Calculated properties

| Formula | Space group | Case | Theory | Remark | Result |
|---|---|---|---|---|---|
| Si-N bond breaking by H2O (HF-assisted, aqueous, Si3N4 cluster model SiF3-NHSiH3) | - | extra explicit waters: 3, etchant: 1 M, mechanism: associative, path: alternative to the lowest found | PBE0-D3(BJ)/SMD//B3LYP-D4 | this method missed its lab check; rough, as a constrained structure stands in for a saddle; ωB97M-V's Si-N barriers are far below those from measured etch rates | Gibbs energy barrier at 25 °C (largest rise from the reactants or any minimum reached first) 68.0 kJ/mol |
| alpha-Al2O3 | - | fluorine incorporated on the oxygen sublattice (F_O), charge 0, spin 1/2, about C2 symmetry, nucleus: F with 2 Al at 1.78 Å, part of the defect, 2.5 Å from the atom with the most spin | HSE06 | this charge is never the stable one | net spin on the atom (in its Voronoi cell) 0.167 electrons; net s spin on the atom (in its PAW sphere) 0.020 electrons; net p spin on the atom (in its PAW sphere) 0.046 electrons |
| polar orthorhombic (Pca21) HfO2 | - | clamped to the polar phase's (111) plane at -2% biaxial strain, in its own lowest orientation | r2SCAN | not checked against measurements | shortest edge of the pseudocubic cell 4.994 Å; middle edge of the pseudocubic cell 5.027 Å; longest edge of the pseudocubic cell 5.198 Å |
| Al2Cu | I4/mcm | diffusion of interstitial hydrogen, over-barrier hopping only, direction not stated | r2SCAN + harmonic transition-state theory | not checked against measurements; in at least one functional the barrier is too small to resolve; rough, as the barrier is comparable to kT | ratio of deuterium's diffusivity to hydrogen's (100 °C) 0.55; ratio of deuterium's diffusivity to hydrogen's (400 °C) 0.65; ratio of deuterium's diffusivity to hydrogen's (800 °C) 0.69 |
| one hydrogen atom at an oxygen vacancy site in amorphous InGaZnO4 with a low density of 4.75 g/cm³ | - | averaged over 7 sites with In2Ga1 surroundings | HSE06 | a learned potential made the glass; not checked against measurements | lowest single-hop barrier (charge +1, from H on metal to a hydroxyl) 1.27 eV |
| Si0.5Ge0.5(100)-(2×1):H (one H per dimer atom) | - | etch step (*Ge)(*GeH)(*Si)SiF + HF(g) → (*Ge)(*GeH)SiF2 + *SiH (HF breaking the Si-Si back bond), Si site with initial bond lengths Si–F 1.61 Å, Si–Si 2.36 Å, Si–Ge 2.40 and 2.46 Å, cleavage of the 2.36 Å bond, 1.22 nm² surface cell | r2SCAN+rVV10 | one random arrangement of the alloy | change in the cell's outward dipole (at the transition state, from the surface before the step) -0.10 e Å; Hirshfeld charge of the reacting F atom (at the transition state) -0.16 e; Hirshfeld charge of the reacting H atom (at the transition state) 0.02 e; change in the cell's outward dipole (with the products adsorbed, from the surface before the step) -0.09 e Å |
| a-Si3N4 surface bearing 4.3 NH2 groups and 4.3 NH groups per nm² | - | reaction N-H* + Ru(EtCp)(dmpd) → N-Ru(dmpd)* + EtCpH (Ru(EtCp)(dmpd) = (2,4-dimethylpentadienyl)(ethylcyclopentadienyl)ruthenium), slab cell with a surface area of 1.16 nm² | ωB97M-V//r2SCAN+rVV10 | not checked against measurements; its edge-sharing tetrahedra may be unusually reactive; one patch of a glass that a learned potential made; the slab has a lower form | reaction energy (from the separated reactants to the adsorbed products) 0.84 eV; reaction energy (from the separated reactants to the separated products) 1.67 eV; desorption energy of the gaseous product 0.84 eV |
| reaction of adsorbed Mo(NH3)F2 to form adsorbed Mo(NH2)(HF)F at the molybdenum/nitrogen-terminated (001) face of beta-phase Mo2N | - | - | RPBE//rev-vdW-DF2 | this method puts whole depositions too far uphill | reaction energy (each species adsorbed separately) 0.94 eV |
| N2H4* dissociation to 2 NH2* on Mo(110) pre-covered with 3.6 Br atoms/nm² | - | lateral cell area: 1.12 nm² | harmonic transition-state theory on optB88-vdW//rev-vdW-DF2 | the same calculation in rev-vdW-DF2 missed its lab check on clean surfaces' barriers; any barrier to entering the layer is left out | log10 of the reaction probability per collision from the gas (300 °C, if the layer doesn't block it) 0.0 |
| α-quartz SiO2 | P3_221 | fluorine–fluorine defect pair (F_i–F_O), charge -1, spin 1/2, about C1 symmetry, nucleus: O with 2 Si at 1.60 to 1.65 Å, 1.65 Å from the atom with the most spin | HSE06 | this charge is never the stable one | isotropic ¹⁷O hyperfine coupling a -60.2 MHz; axial ¹⁷O hyperfine coupling b (A∥ = a + 2b) -15.9 MHz; quadrupole coupling eQVzz/h of ¹⁷O -4.56 MHz; field-gradient asymmetry η 0.53; net spin on the atom (in its Voronoi cell) 0.096 electrons; net s spin on the atom (in its PAW sphere) 0.007 electrons |
| polar orthorhombic (Pca21) HfO2 with Er on 12.5% of the cation sites and compensating vacancies on 3.12% of the O sites | - | stress-free, one quasi-random Hf28Er4O62 cell, uniform polarization reversal with the polar and spacer layers swapping roles | r2SCAN+rVV10 | this method missed its lab check; real films switch at far lower fields | intrinsic coercive field from the path's steepest slope (forward) 9.3 MV/cm; intrinsic coercive field from the path's steepest slope (backward) 4.0 MV/cm |
| Si–N bond-breaking step in wet etching of silicon nitride by aqueous HF in the presence of H3O⁺ (SiH-NH at one corner of a Si4(NH)6 cage cluster, H at the others) | - | 3 more waters included explicitly, 1 mol dm⁻³ etchant with its components already associated, proceeds associatively | ωB97M-V/C-PCM//B3LYP-D4 | this method missed its lab check; in ωB97M-V/SMD it lies below a neighboring minimum, so is no barrier from that side | Gibbs energy of the first transition state relative to the separated reactants (Si-F forms and 3 H transfers, 25 °C) -27.7 kJ/mol; Gibbs energy of the second transition state relative to the separated reactants (Si-N breaks, 25 °C) -99.7 kJ/mol |
| amorphous ternary oxide containing indium and gallium in a mole ratio of 1 to 2 | - | In atom (with a share of the trapped electrons; neighbours O at 2.04, 2.11, 2.18 and 2.35 Å; nearest metal In at 2.94 Å; 2.14 Å from the defect) at an O vacancy (charge 0; the missing O was bonded to 4 In; nearest metals In at 1.9 Å, In at 2.1 Å, In at 2.2 Å, Ga at 3.3 Å and In at 3.6 Å) | HSE06 ΔSCF on r2SCAN geometries | not checked against measurements; a learned potential made the glass | core-level In 3d binding-energy shift (relative to its element's mean in the defect-free film) -0.29 eV |
| the gas-phase dissociative ionization e⁻ + Hmmp → (CH3)2COH + CH2OMe⁺ + 2 e⁻ | - | parent molecule: 1-methoxy-2-methyl-2-propanol | CCSD(T)//ωB97X-D3(BJ) | - | thermochemical threshold energy at 0 K 10.55 eV |
| CH2C(N)CO adsorbed on Cu(111) | - | - | RPBE//rev-vdW-DF2 | the same calculation in rev-vdW-DF2 missed its lab check | formation energy (against CH4(g), NH3(g), H2O(g) and H2(g)) 7.46 eV |
| bare Cu(111) versus methylated amorphous SiO2 (a model of SiOCH), with 2.8 Si-CH3 and 1.4 OH per nm² | - | initial uptake of bis(diethylamino)silane with no inhibitor, precursor partial pressure 10 Pa | transition-state theory on optB88-vdW//r2SCAN+rVV10 (no better than guessing on published processes) | r2SCAN+rVV10 missed its lab check on sticking probabilities; first steps on ideal surfaces, not a film's selectivity; one patch of a glass that a learned potential made; the slab may have a lower form; this approach missed its lab check on selectivity; uptake on Cu(111) may be too high; uptake on SiOCH may be too high | log10 of the uptake rate on Cu(111) over that on SiOCH (150 °C) 0.0; log10 of the uptake rate on Cu(111) over that on SiOCH (250 °C) 0.5; log10 of the uptake rate on Cu(111) over that on SiOCH (350 °C) 1.5 |